With r2SCAN on HSE06 geometries, we obtain for the Mg-C pair (Mg_{B}–C_{B}) in hexagonal BN (at the measured lattice, charge +1, spin 1/2, about C1 symmetry, nucleus: N with 3 B at 1.45 to 1.46 Å, 2.41 Å from the atom with the most spin) (remark: in a test radical the isotropic part was over 25% off the all-electron value) an isotropic ¹⁴N hfcc of 7.98 MHz and a ¹⁴N anisotropic hyperfine constant b (A∥ = a + 2b) of 2.49 MHz.

With PBEsol on HSE06 geometries, we obtain for the F-Al pair (F_{i}–Al_{Ga}) in GaN (charge 0, spin 1/2, about Cs symmetry, nucleus: N with 4 Ga at 1.93 to 1.97 Å, 2.69 Å from the atom with the most spin) (remark: this charge is never the stable one) an isotropic ¹⁴N hfcc of 15.0 MHz, a ¹⁴N anisotropic hyperfine constant b (A∥ = a + 2b) of 5.10 MHz, a CQ(¹⁴N) of 0.20 MHz and a N↑ − N↓ in the atom's Voronoi cell of 0.098 electrons.

Calculations on Pd replacing Al in AlN (charge -2, spin 1/2, about Cs symmetry, nucleus: N with 4 Al at 1.89 to 1.91 Å, 3.15 Å from the atom with the most spin) with HSE06 hybrid DFT yield an isotropic ¹⁴N hfcc of 8.08 MHz, a ¹⁴N anisotropic hyperfine constant b (A∥ = a + 2b) of 1.18 MHz, a CQ(¹⁴N) of -0.09 MHz, a N↑ − N↓ in the atom's Voronoi cell of 0.025 electrons, a s-projected spin magnetization within the atom's PAW sphere of 0.003 electrons and a p-orbital spin population in the atom's PAW sphere of 0.014 electrons.